Calculated properties

wurtzite beryllia (No. 186), Cl atom occupying an O lattice site, charge +1
functional: PBEsol
distance from Cl to Be (the 3 nearest Be): 1.97 Å
stretching force constant between Cl and Be (the 3 nearest Be): 6.3 eV/Å²
distance from Cl to Be (the 4th nearest Be): 2.03 Å
stretching force constant between Cl and Be (the 4th nearest Be): 3.9 eV/Å²